Calculated properties

When a substitutional I impurity at the Se site (next to 2 Sn and 1 Ti) in a sheet of Se6 Sn1 Ti1 Zr1 (5.56% I) is calculated with DFT (PBEsol), the height between the outermost atoms is 3.564 Å, the mean distance from the doped site to its 3 nearest neighbours is 3.019 Å and the change in area per atom is 0.951 %.
When a substitutional S impurity at the As site (next to 2 Ge and 1 Si) in a sheet of As2 Ge3 P4 Si3 (25% S) is calculated with DFT (PBEsol), the height between the outermost atoms is 5.136 Å, the mean distance from the doped site to its 3 nearest neighbours is 2.332 Å and the change in area per atom is -0.256 %.
When a neutral vacancy on the W sublattice in a sheet of S2 W1 (under +1.2% of biaxial strain in its plane, 36-atom cell) is calculated with DFT (PBEsol), the height between the outermost atoms is 3.127 Å, the mean outward shift of the defect site's first shell of neighbours is 0.068 Å and the largest shift of a host atom is 0.083 Å.
We ran DFT (PBEsol) on a slab model of the (100) surface of Ba1 Cl1 H1 (about 9 Å thick, with Sr for the outermost Ba) and found that its height between the outermost atoms is 6.504 Å and its distance from a replaced site to the nearest atom of the rest of the film is 2.356 Å.
We ran r²SCAN+D3(BJ) on an ultrathin sheet of CdI2-type H2ZnO2 (2 layers) and found that its height between the outermost atoms is 8.523 Å and its mean spacing of the layers is 4.544 Å.
When neutral antisite Au on the Se sublattice (4-fold site) in a sheet of Au1 In1 Se2 (36-atom cell) is calculated with DFT (PBE), the height between the outermost atoms is 3.773 Å, the mean outward shift of the defect site's first shell of neighbours is 0.170 Å and the largest shift of a host atom is 0.247 Å.
When a substitutional N impurity at the O site in a sheet of O1 Tl2 (25% N) is calculated with r2SCAN meta-GGA, the height between the outermost atoms is 3.083 Å, the mean distance from the doped site to its 6 nearest neighbours is 2.545 Å and the change in area per atom is 2.036 %.
When a neutral vacancy on the Bi sublattice (next to 2 Se and 4 Te) in a sheet of Bi2 Sb2 Se1 Te5 (20-atom cell) is calculated with DFT (PBEsol), the height between the outermost atoms is 7.454 Å, the mean outward shift of the defect site's first shell of neighbours is -0.295 Å and the largest shift of a host atom is 1.841 Å.
When a substitutional In impurity at the Sn site in a sheet of O2 Sn1 (25% In) is calculated with DFT (PBE), the height between the outermost atoms is 2.052 Å, the mean distance from the doped site to its 6 nearest neighbours is 2.182 Å and the change in area per atom is 2.021 %.
We ran DFT (PBEsol) on a substitutional In impurity at the Sn site in a sheet of Se4 Sn1 Ti1 (25% In) and found that its height between the outermost atoms is 3.208 Å, its mean distance from the doped site to its 6 nearest neighbours is 2.733 Å and its change in area per atom is -0.583 %.
When neutral antisite S on the Nb sublattice in a sheet of Nb1 S2 (36-atom cell) is calculated with DFT (PBE), the height between the outermost atoms is 3.390 Å, the mean outward shift of the defect site's first shell of neighbours is 0.125 Å and the largest shift of a host atom is 0.299 Å.
We ran DFT-LDA on a neutral vacancy on the Te sublattice (site 6 of 6) in a sheet of Bi1 Sb3 Te6 (20-atom cell) and found that its height between the outermost atoms is 7.292 Å, its mean outward shift of the defect site's first shell of neighbours is -0.062 Å and its largest shift of a host atom is 0.219 Å.
We ran DFT (PBEsol) on a neutral vacancy on the Se sublattice in a sheet of Hf1 S1 Se1 (36-atom cell) and found that its height between the outermost atoms is 3.228 Å, its mean outward shift of the defect site's first shell of neighbours is 0.359 Å and its largest shift of a host atom is 0.361 Å.
We ran DFT (PBE) on a neutral Se-on-S antisite (site 2 of 4) in a sheet of Hf3S4Se2 (27-atom cell) and found that its height between the outermost atoms is 3.075 Å, its mean outward shift of the defect site's first shell of neighbours is 0.014 Å and its largest shift of a host atom is 0.021 Å.
We ran DFT (PBEsol) on a slab model of the (001) surface of O2 Si1 (about 9 Å thick, with S for the outermost O) (remark: doubtful) and found that its height between the outermost atoms is 9.360 Å.
We ran DFT (PBE) on a neutral vacancy on the Te sublattice (next to 2 Sn and 1 Zr) in a sheet of Sn1 Te4 Zr1 (36-atom cell) and found that its height between the outermost atoms is 3.816 Å, its mean outward shift of the defect site's first shell of neighbours is 0.322 Å and its largest shift of a host atom is 0.460 Å.
When a (111) film of Au (about 12 Å thick, with Ag for the outermost Au) is calculated with DFT (PBEsol) (remark: doubtful), the height between the outermost atoms is 9.397 Å.
We ran r2SCAN meta-GGA on P substituting for Se (next to 3 Ti) in a sheet of TaTi2Se6 (8.33% P) and found that its height between the outermost atoms is 3.131 Å, its mean distance from the doped site to its 3 nearest neighbours is 2.390 Å and its change in area per atom is 0.302 %.
We ran DFT-LDA on neutral antisite Te on the Bi sublattice in a sheet of Bi1 Sb1 Te3 (20-atom cell) and found that its height between the outermost atoms is 7.434 Å, its mean outward shift of the defect site's first shell of neighbours is 0.025 Å and its largest shift of a host atom is 0.427 Å.
When a neutral vacancy on the Y sublattice in a sheet of Se3 Y2 (35-atom cell) is calculated with DFT (PBE), the height between the outermost atoms is 6.457 Å, the mean outward shift of the defect site's first shell of neighbours is -0.038 Å and the largest shift of a host atom is 0.137 Å.
When a neutral Bi vacancy in a sheet of LaBiI6 (32-atom cell) is calculated with DFT (PBE), the height between the outermost atoms is 3.853 Å, the mean outward shift of the defect site's first shell of neighbours is -0.325 Å and the largest shift of a host atom is 0.504 Å.
We ran DFT (PBE) on a neutral vacancy on the Se sublattice in a sheet of S2 Se2 Sn1 Zr1 (36-atom cell) and found that its height between the outermost atoms is 3.446 Å, its mean outward shift of the defect site's first shell of neighbours is 0.358 Å and its largest shift of a host atom is 0.406 Å.
We ran DFT (PBE) on a slab model of the (111) surface of F2 Sr1 (about 10 Å thick, with H for the outermost F) and found that its height between the outermost atoms is 8.468 Å and its distance from a replaced site to the nearest atom of the rest of the film is 2.544 Å.
We ran DFT (PBE) on a neutral vacancy on the F sublattice in a sheet of Cd1 F2 (36-atom cell) and found that its height between the outermost atoms is 2.108 Å, its mean outward shift of the defect site's first shell of neighbours is 0.142 Å and its largest shift of a host atom is 0.201 Å.